Simulation summary

C4 N1 Sc8 (R-3m, #166) by LDA (remark: doubtful: the average over energy may be far from the value at the Fermi level itself, and can even change the other way) => density of states within about 0.4 eV of the Fermi level 0.626 states/eV per atom
Sn5Ge5Si2 (Pm) by revTPSS => density of states within about 0.4 eV of the Fermi level 0.071 states/eV per atom